DFT results

Q: What does DFT-r2SCAN give for Al_Zn-V_Zn in zinc telluride (charge -1, Cs symmetry)?
A: The average distance between the defect Al and its 4 neighbouring Te atoms in a supercell of 64 lattice sites sampled at a single k-point is 2.646 Å and the total spin moment m_spin is 0 Bohr magnetons.